Computed values

| Formula | Case | Method | Remark | Common logarithm of an upper bound to k in s⁻¹ at 300 °C, N2 bath gas at 100 Pa |
|---|---|---|---|---|
| the gas-phase reaction Rh(C2H4)2(acac) → Rh(C2H4)(acac) + C2H4 | acac: acetylacetonate | a collision-limit estimate on ωB97M-V//PBE0-D3(BJ) with Lindemann falloff | not checked against measurements | 4.4 |
| gas-phase reaction Al(Me-amd)Cl2 → Al(Me-amd)Cl + Cl | Me-amd: N,N'-dimethylacetamidinate | a collision-limit estimate on PBE0-D3(BJ) with Lindemann falloff | not checked against measurements | -28.9 |
| the gas-phase reaction PtCl2(CO)2 → PtCl2(CO) + CO | - | a collision-limit estimate on ωB97M-V//PBE0-D3(BJ) with Lindemann falloff | not checked against measurements | 0.8 |
| the gas-phase reaction Ir(EtCp)(chd) → Ir(chd) + EtCp | chd: 1,3-cyclohexadiene | a collision-limit estimate on CCSD(T)//PBE0-D3(BJ) with Lindemann falloff | not checked against measurements | -26.8 |
| gas-phase reaction Co(iPr-dad)2 → Co(CH3CH(CH3)NCHCHNCHCH3)(iPr-dad) + CH3 | iPr-dad: 1,4-diisopropyl-1,4-diazabutadiene | a collision-limit estimate on PBE0-D3(BJ) with Lindemann falloff | not checked against measurements | 0.3 |
| gas-phase reaction Ir(CH2CHCHCH2)Cp → IrCp + CH2CHCHCH2 | - | a collision-limit estimate on PBE0-D3(BJ) with Lindemann falloff | not checked against measurements; the products need a change of spin | -21.3 |
| gas-phase reaction NbOCl3 → NbOCl2 + Cl | - | a collision-limit estimate on r2SCAN-D4//PBE0-D3(BJ) with Lindemann falloff | not checked against measurements | -24.1 |
| gas-phase reaction WF4 → WF3 + F | - | a collision-limit estimate on r2SCAN-D4//PBE0-D3(BJ) with Lindemann falloff | not checked against measurements; the products need a change of spin | -30.8 |
| the gas-phase reaction SiI4 → SiI3 + I | - | a collision-limit estimate on ωB97M(2)//PBE0-D3(BJ) with Lindemann falloff | not checked against measurements | -9.4 |
| the gas-phase reaction Al(C2H5)I2 → AlI2 + C2H5 | - | a collision-limit estimate on PBE0-D3(BJ) with Lindemann falloff | not checked against measurements | -7.6 |
| the gas-phase reaction CH3OH → CH3 + OH | - | a collision-limit estimate on CCSD(T)//PBE0-D3(BJ) with Lindemann falloff | not checked against measurements | -19.7 |
| the gas-phase reaction ScCl3 → ScCl2 + Cl | - | a collision-limit estimate on PBE0-D3(BJ) with Lindemann falloff | not checked against measurements | -30.6 |
| gas-phase reaction CH2CHOH → CH2CHO + H | - | a collision-limit estimate on CCSD(T)//PBE0-D3(BJ) with Lindemann falloff | not checked against measurements | -16.3 |
| gas-phase reaction MoOBr4 → MoOBr3 + Br | - | a collision-limit estimate on r2SCAN-D4//PBE0-D3(BJ) with Lindemann falloff | not checked against measurements | 0.7 |
| the gas-phase reaction RuI3 → RuI2 + I | - | a collision-limit estimate on PBE0-D3(BJ) with Lindemann falloff | not checked against measurements; spin-orbit coupling is treated only roughly | -2.7 |
| the gas-phase reaction Al(CH3CH(CH3)O)Cl2 → Al(CH3CHO)Cl2 + CH3 | - | a collision-limit estimate on ωB97M-V//PBE0-D3(BJ) with Lindemann falloff | not checked against measurements | -13.8 |